Task: estimate the r²SCAN on r²SCAN+rVV10 geometries result for a surface Ti atom (bonded to 5 O, and to O of the adsorbate; 2.5 Å below the adsorbate-free surface's top heavy atom) beside intact adsorbed EtOH on chlorinated rutile TiO2(110), with 2.6 terminal Cl and 2.6 bridging Cl per nm² (coverage 0.87 per nm²) (remark: less sure, as electrons probably drifted into a level that the hole pulls down).
Answer: QTAIM charge of Ti in the presence of the core hole, including the hole's charge 2.12 e

Q: What does r²SCAN give for interstitial H near the interface of SiO2 on relaxed Si0.5Ge0.5(001) (8.6 Å into the Si0.5Ge0.5 from interface 1, bonded to 2 Si at charge +1, bonded to 1 Si at charge -1, Fermi level at the VBM of Si0.5Ge0.5, against H2 molecules) (remark: one site in one model; not checked against measurements)?
A: The formation energy for a defect charge of +1 is 1.26 eV, the formation energy for a defect charge of 0 is 1.65 eV and the formation energy for a defect charge of -1 is 1.62 eV.

Q: What does BEEF-vdW on rev-vdW-DF2 geometries give for an ordered monolayer of the alcohol C8H18O (R-OH → RO* + ½ H2, R = octyl) on uncoated TiN(100) substrate (packing density 4.48 molecules/nm², 2 per supercell) (remark: this kind of calculation missed its lab check; such changes were mostly too negative)?
A: The work function change upon coating is 0.41 eV.

Q: What does rev-vdW-DF2//r²SCAN+rVV10 give for the reaction SH* → S* + H* (decomposition of an adsorbed fragment; the group's H moves to a surface P atom that is three or more bonds from its site, and its S atom bonds to a surface Ga atom that is two bonds from its site) at two bonded surface atoms (Ga-SH and P-H) on GaP(110) slab, otherwise clean (in-plane supercell area of 1.25 nm²) (remark: not checked against measurements)?
A: The reaction energy is 0.59 eV and the reaction energy (to the product, at the best site found) is 0.33 eV.

Task: estimate the rev-vdW-DF2 result for Ti(CH3CH(CH2)O)(CH3CH(CH3)O)3 adsorbed on Si/Ti-terminated Ti5Si3(0001) (remark: the program warned about an electronic state).
Answer: net charge of the adsorbed species by Bader analysis -1.35 e, work function shift on adsorption at 1 adsorbate per 1.44 nm² -1.13 eV and highest harmonic vibrational frequency of the adsorbate 3054 cm-1

Q: What does rev-vdW-DF2//r²SCAN+rVV10 give for the reaction O-H* + SiH3(NiPr2) → O-SiH3* + HNiPr2 (first ligand exchange) on hydroxylated wurtzite ZnO(0001), with 5.6 bridging OH per nm² (1.08 nm² cell) (remark: r2SCAN+rVV10 missed its lab check on barriers; a barrierless path may exist; a higher saddle may lie on the way; other bonds change too; the polar slab has an unscreened field)?
A: The E$_{a}$ (relative to the adsorbed state) is 0.15 eV.

Task: estimate the RPBE on rescaled rev-vdW-DF2 geometries result for C substituting for one Ti atom in the first layer of the Ti(0001) surface (C does not stay on-site when relaxed) (remark: the same calculation in rev-vdW-DF2 missed its lab check on pure metals; magnetic, but relaxed without spin).
Answer: substitutional defect formation energy (μ_C from gaseous CH$_{4}$ minus 2 H$_{2}$, μ_Ti from bulk solid Ti) 1.11 eV

Task: estimate the transition-state theory with Eckart tunneling on CCSD(T)//ωB97X-D3(BJ) result for the gas-phase conversion of SiH(OCH$_{3}$)$_{3}$ to SiH$_{2}$(OCH$_{3}$)$_{2}$ via protonolysis by H$_{2}$ with release of CH$_{3}$OH (remark: the same calculation in ωB97M-V missed its lab check on rates).
Answer: log10 rate constant (cm3 molecule-1 s-1, 100 °C, high-P limit) -44.2, log10 rate constant (cm3 molecule-1 s-1, 200 °C, high-P limit) -37.6, log10 rate constant (cm3 molecule-1 s-1, 300 °C, high-P limit) -33.2 and log10 rate constant (cm3 molecule-1 s-1, 400 °C, high-P limit) -30.1

Task: estimate the harmonic transition-state theory on optB88-vdW//rev-vdW-DF2 result for loss of one CH$_{3}$CH(CH$_{3}$)O ligand from adsorbed Ti(CH$_{3}$CH(CH$_{3}$)O)4 to give adsorbed Ti(CH$_{3}$CH(CH$_{3}$)O)3 and adsorbed CH$_{3}$CH(CH$_{3}$)O on Si-terminated TiSi$_{2}$(111) in the C54 structure, carrying 4.4 I per nm² (in-plane cell area 1.82 nm²) (remark: the same calculation in rev-vdW-DF2 missed its lab check on clean surfaces' barriers; the surface itself rearranges; the layer rearranges into a higher form than its reference, and a lower one may exist; any barrier to entering the layer is left out; only an estimate, as no saddle converged; may be too fast, as any rise to the separated fragments isn't counted).
Answer: log10 of the reactive sticking coefficient at 300 °C, neglecting site blocking by the layer -6.3

Q: What does HSE06 (partly with r²SCAN force constants) + T-matrix give for C on In's site in zinc-blende InP (space group F-43m) (charge +1) (remark: not checked against measurements; the defect's scattering is probably a little low; a charged defect's resonance can depend on the cell's size)?
A: The lowest resonant phonon-scattering frequency, sharp or broad, from the scattering phase shifts is 3.2 THz.

Q: What does transition-state theory on r²SCAN+rVV10 give for the reaction O-H* + O-Zr(C5H5)(NMe2)2* → (O)2Zr(C5H5)(NMe2)* + HNMe2 (later ligand exchange; following O-H* + ZrCp(NMe2)3 → O-Zr(C5H5)(NMe2)2* + HNMe2; the grafted Zr is bonded to one O and one OH of the surface) on hydroxylated hexagonal La$_{2}$O$_{3}$(0001) (10.0 OH nm⁻²) (A = 1.20 nm² per surface cell) (remark: this method missed its lab check on barriers; may be largely strain; other bonds change too; the products lie above the transition state)?
A: The log₁₀ of the first-order rate constant for crossing the barrier from the start of the path, in s⁻¹, at 100 °C is 11.1, the log₁₀ of the first-order rate constant for crossing the barrier from the start of the path, in s⁻¹, at 200 °C is 11.5, the log₁₀ of the first-order rate constant for crossing the barrier from the start of the path, in s⁻¹, at 300 °C is 11.8 and the log₁₀ of the first-order rate constant for crossing the barrier from the start of the path, in s⁻¹, at 400 °C is 11.9.

Task: estimate the HISS result for O interstitial near the amorphous Al$_{2}$O$_{3}$/amorphous In$_{3}$GaZn$_{2}$O$_{8}$ interface (d = 1.3 Å from interface 1 into a-Al$_{2}$O$_{3}$, bonding: 2 O (q = +2), 3 Al (q = -2), E$_{F}$ = VBM of a-In$_{3}$GaZn$_{2}$O$_{8}$, reference: molecular O$_{2}$) (remark: one site in one model; includes a wider rearrangement of the stack; not checked against measurements).
Answer: formation energy for a defect charge of +1 -0.44 eV

Task: estimate the ωB97M-V/SMD//B3LYP-D4 with 12 explicit outer waters and a learned potential's vibrations result for the aqueous conversion of [WO3(C2H4NO2)(C2H5NO2)]⁻ (octahedral, singlet, ligand bound by 1 amine N and 2 carboxyl O, protonated at amine N) to [WO2(C2H4NO2)(C2H5NO2)(OH)2]⁻ (octahedral, singlet, ligand bound by 1 amine N and 1 carboxyl O, protonated at amine N) (balanced by liquid water; ligand, in any protonation state: glycinate) (remark: not checked against measurements; unsure by about 10 kJ/mol).
Answer: ΔG° at 25 °C 13.0 kJ mol⁻¹

Q: What does HSE give for a calcium-for-aluminum substitution complexed with an interstitial copper atom ($\mathrm{Ca_{Al}}$–$\mathrm{Cu_{i}}$) in corundum (aluminum oxide) (charge -1, spin 1/2, about C3 symmetry, nucleus: O with 3 Al at 1.79 to 1.88 Å and 1 Cu at 2.10 Å, 2.46 Å from the atom with the most spin, mean of 3 alike) (remark: this charge is never the stable one)?
A: The smallest-magnitude principal value of the ¹⁷O hyperfine tensor is -151 MHz, the ¹⁷O HFC principal value A$_{ii}$ (second largest in magnitude) is -151 MHz, the largest-magnitude principal value of the ¹⁷O hyperfine tensor is -194 MHz and the core spin-polarisation contribution to A$_{iso}$(¹⁷O) is 9.13 MHz.

Q: What does r²SCAN give for scandium diffusion via vacancies in vanadium mononitride (space group P-6m2) (occupying the V lattice site, associated with a missing V atom) (remark: not checked against measurements; a structure wasn't relaxed in its final electronic state; activation energies built on it missed their lab check)?
A: The migration barrier within the (001) plane is 2.50 eV, the upper limit on the migration energy for diffusion in all three dimensions is 2.87 eV and the energy of the highest solute–vacancy exchange transition state above the lowest-energy solute–vacancy pair is 1.20 eV.

Task: estimate the LAK ΔSCF on r²SCAN geometries result for a hydroxyl's O at interstitial H (charge +1) in amorphous InGaZnO$_{4}$ cooled from the melt at 270 K/ps (remark: a learned potential made the glass; without the cell's charged background, about 0.2 eV higher per unit of positive charge; some sites include a lasting rearrangement of the glass).
Answer: site-averaged O 1s CLS (36 sites, site BE minus mean O BE in the defect-free film) 1.70 eV, shift in O 1s core-electron binding energy (ΔCEBE) from the O average of the film without defects, minimum of 36 sites 0.46 eV, highest of 36 site-resolved oxygen 1s binding-energy shifts, with the oxygen mean in the defect-free film taken as zero 2.60 eV and O 1s core-level binding energy shift relative to the O average in the defect-free film, averaged over the 7 sites bonded to 2 In and 1 Zn 1.53 eV

Q: What does r²SCAN+rVV10 give for the reaction Zn(CH3)2(g) → ZnCH3* + CH3* (dissociative adsorption; ZnCH3 goes to the Sb atom and CH3 to the In atom) at two bonded surface atoms (bare In and bare Sb) on clean InSb (110) facet (A = 1.80 nm² per surface cell) (remark: this method missed its lab check on barriers; a lower path may exist)?
A: The E$_{a}$ (relative to the adsorbed state) is 0.55 eV, the energy of the transition state above the separated reactants is -0.19 eV, the activation energy for the back reaction is 0.68 eV and the overall energy barrier (largest rise from any state to a later one) is 0.55 eV.

Q: What does HSE06 on r²SCAN+rVV10 geometries give for monoclinic P21/c HfO$_{2}$ with 6.25% cation-site Li doping and 4.69% of O sites vacant for charge compensation (zero external stress, random alloy modelled by one Hf$_{30}$Li$_{2}$O$_{61}$ SQS) (remark: not checked against measurements)?
A: The calculated bandgap energy (counting any defect levels) is 5.3 eV.

Task: estimate the ωB97M-V//r²SCAN+rVV10 result for the reaction AsH3(g) + CH3* → AsH2* + CH4(g) (exchange with a surface group; the molecule's H atom bonds to the surface group's C atom, and the rest of the molecule stays on the surface) at a surface Al atom on otherwise uncovered (110) surface of AlSb (H adsorbed on a neighbouring Sb atom, 1.61 nm² slab cell) (remark: not checked against measurements).
Answer: E$_{ads}$ before reaction (negative = bound) -0.91 eV, net reaction energy including product desorption, from separated reactants to separated products -0.75 eV, product-complex energy relative to the separated reactants (products adsorbed, not yet desorbed) -1.04 eV and desorption energy of the gas-phase product 0.29 eV

Task: estimate the RPBE result for Bi adatom at a close-packed Nb(110) step (remark: the same calculation in r2SCAN+rVV10 missed its lab check on metal adatoms; the slab's magnetism may be an artefact).
Answer: E$_{ad}$ at the lower side of the step edge (isolated-atom reference, negative = stable) -4.163 eV

Task: estimate the harmonic transition-state theory on r²SCAN+rVV10//rev-vdW-DF2 result for the reaction Ru(tmm)(CO)3* → Ru(CO)3* + tmm* on Al/Ru-terminated RuAl(110) (tmm: trimethylenemethane) (remark: the same calculation in rev-vdW-DF2 missed its lab check on barriers; a pose with a barely broken bond is lower; DFT didn't follow the whole path; the slab's lower magnetic state isn't used).
Answer: log10 k$_{f}$(200 °C) in s⁻¹ 12.3, log10 k$_{f}$(300 °C) in s⁻¹ 12.3 and log10 k$_{f}$(400 °C) in s⁻¹ 12.4

Q: What does RPBE ΔSCF on r²SCAN+rVV10 geometries give for a C atom (bonded to 3 H and C; 3.5 Å above the adsorbate-free surface's top heavy atom; one of 3 alike) of intact adsorbed Si(OEt)4 on clean Cu(111) surface (adsorbed at an areal density of 0.67/nm²) (remark: its lab check passed, but had no case like this)?
A: The C 1s BE (vs. E$_{F}$, one-point calibration to experiment) is 285.18 eV.

Task: estimate the HSE result for an O vacancy whose neighbors include 2 N in place of 2 O, near the interface of a-HfO$_{2}$ on a-InGaZn$_{4}$O$_{7}$ (a-HfO$_{2}$ side of interface 1, d = 0.2 Å) (remark: one site in one model; the glass itself may hold the carrier; involves a charge at which two N have bonded as N2 or its anion; the defect moves or rebonds away from this site; its depth differs with its charge; this method missed its lab check).
Answer: E(+6/+5) − E$_{V}$, with E$_{V}$ of amorphous InGaZn$_{4}$O$_{7}$ 2.43 eV

Q: What does RPBE//rev-vdW-DF2 give for CH3O adsorbed on Al-terminated Ni2Al3(10-11) (remark: the same calculation in rev-vdW-DF2 missed its lab check)?
A: The reaction energy to form it from the gases CH$_{4}$, H$_{2}$O and H$_{2}$ is -0.22 eV.

Q: What does rev-vdW-DF2 with spin-orbit coupling give for a 5-layer stack of H-MoTe2 in AbA CaC BcB CaC AbA stacking (stacking order: bottom → top, anions: uppercase) (remark: not checked against measurements)?
A: The change in average atomic-site electrostatic potential from layer 1 to layer 2 (numbered from the bottom up) is 65.3 mV, the change in average atomic-site electrostatic potential from layer 2 to layer 3 (numbered from the bottom up) is 56.2 mV, the change in average atomic-site electrostatic potential from layer 3 to layer 4 (numbered from the bottom up) is -56.2 mV and the change in average atomic-site electrostatic potential from layer 4 to layer 5 (numbered from the bottom up) is -65.3 mV.

Q: What does r²SCAN-D4//ωB97X-D3(BJ) give for the gas-phase WO$_{2}$(CH$_{3}$)Cl···Al(CH$_{3}$)$_{3}$ adduct formed prior to ligand exchange to WO$_{2}$(CH$_{3}$)$_{2}$ and Al(CH$_{3}$)$_{2}$Cl (multiplicity = 1) (remark: not checked against measurements)?
A: The enthalpy at 298 K with respect to the infinitely separated reactants is -74.7 kJ mol⁻¹.

Task: estimate the HSE06 on r²SCAN geometries result for a Zn atom (neighbours O at 1.94, 1.95 and 2.04 Å; nearest metal Zn at 2.76 Å; 1.85 Å from the defect) with the most spin in its sphere at an O vacancy with one H 2.0 Å away (charge 0; as H on metal; the missing O was bonded to 4 Zn; the metals nearest to the vacant site are Zn at 1.9 Å, Zn at 1.9 Å, Zn at 2.3 Å, Zn at 2.4 Å and Zn at 3.4 Å) in a-In-Zn-O (cation ratio In:Zn = 1:5) (remark: not checked against measurements; a learned potential made the glass; it may ionize in a larger cell; the isotropic part lacks core polarization; this form is never the stable one in HSE06).
Answer: isotropic value of the ⁶⁷Zn hyperfine A tensor 242 MHz, ⁶⁷Zn hyperfine principal value (smallest in magnitude) 232 MHz, ⁶⁷Zn hyperfine tensor eigenvalue of second-largest magnitude 234 MHz and largest-magnitude principal component of the zinc-67 hyperfine interaction 260 MHz

Task: estimate the r²SCAN molecular dynamics result for a struck N lattice atom in gallium(III) nitride (space group P6$_{3}$mc) (wurtzite, coordinated by 4 Ga, 192-atom supercell at 0 K, recoil direction about 3° from [000-1] and 3° from the direction to a bonded neighbor, impact parameter 0.1 Å with the Ga atom 1.9 Å ahead).
Answer: highest kinetic energy reached by any atom except the primary knock-on atom after a recoil of 11.9 eV 4.3 eV, highest kinetic energy reached by any atom except the primary knock-on atom after a recoil of 14.3 eV 5.3 eV, highest kinetic energy reached by any atom except the primary knock-on atom after a recoil of 17.2 eV 6.6 eV, highest kinetic energy reached by any atom except the primary knock-on atom after a recoil of 20.6 eV 8.2 eV, highest kinetic energy reached by any atom except the primary knock-on atom after a recoil of 24.8 eV 10.2 eV and highest kinetic energy reached by any atom except the primary knock-on atom after a recoil of 29.7 eV 12.6 eV

Task: estimate the HSE result for an aluminum-for-silicon substitution complexed with a carbon vacancy (AlSi–VC) in 4H-silicon carbide (global-minimum configuration found for each charge state) (remark: the spin is unsure; not checked against measurements).
Answer: ΔE^f (q = -1, E$_{F}$ = E$_{v}$, hydrostatic, ΔV/V$_{0}$ = -1.5%) 12 meV, ΔE^f (q = -1, E$_{F}$ = E$_{v}$, hydrostatic, ΔV/V$_{0}$ = +1.5%) -23 meV, ΔE$_{form}$ (-2% biaxial strain, (001) plane, q = -1, E$_{F}$ at VBM) -414 meV, ΔE$_{form}$ (+2% biaxial strain, (001) plane, q = -1, E$_{F}$ at VBM) 26 meV, formation energy at -1% strain under [100] uniaxial stress relative to the unstrained crystal, charge state -1, energetically most favourable orientation, Fermi level at the valence band maximum -189 meV and formation energy at +1% strain under [100] uniaxial stress relative to the unstrained crystal, charge state -1, energetically most favourable orientation, Fermi level at the valence band maximum -39 meV

Task: estimate the HSE06 on r²SCAN geometries result for an O atom (bonded to 2 In and 2 Zn; 3.31 Å from the defect) at an O vacancy with one H 3.6 Å away (charge -1; as H on metal; the missing O was bonded to 1 In, 2 Ga and 1 Zn; the metals nearest to the vacant site are Ga at 1.3 Å, In at 1.7 Å, Zn at 2.7 Å, Ga at 3.1 Å and Zn at 3.3 Å) in amorphous In-Ga-Zn oxide (In:Ga:Zn = 2:1:3) (remark: such values missed their lab check; a learned potential made the glass; metals trap two of the electrons, and in HSE06 such forms are almost never as stable as charge +1; the sign means little, as η is near 1).
Answer: ¹⁷O quadrupole coupling C_Q (eQV_zz/h) -2.58 MHz

Q: What does PBEsol with a finer k-mesh on r²SCAN+rVV10 geometries give for an MFM capacitor at V = 0 (film: Pca21 Hf$_{0.5}$Zr$_{0.5}$O$_{2}$ (001), both electrodes: TiN (111) with Ti termination) (8 cation planes thick, ordered alloy, rock-salt TiN strained to fit the film, abrupt single-domain model, polarization counted from cubic fluorite, with 1/6 O removed for each outermost cation at its top interface, at the bottom electrode) (remark: the same calculation in r2SCAN+rVV10 missed its lab check; a band edge is near the Fermi level in r2SCAN+rVV10, so carriers may spill into the film; electrons in the film probably pin an interface's barrier; includes any change in the interface's bonding)?
A: The electron barrier change ΔΦ$_{n}$ upon polarization switching (away from the electrode minus toward it) is 0.37 eV.

Q: What does r²SCAN give for an O vacancy near the interface of amorphous HfO2 on amorphous Al2O3 (4.1 Å into the amorphous HfO2 from interface 1, at a site bonded to 3 Hf) (remark: one site in one model; the same calculation in HSE06 missed its lab check)?
A: The E(+1/0) − E$_{V}$, with E$_{V}$ of amorphous HfO$_{2}$ is 2.79 eV.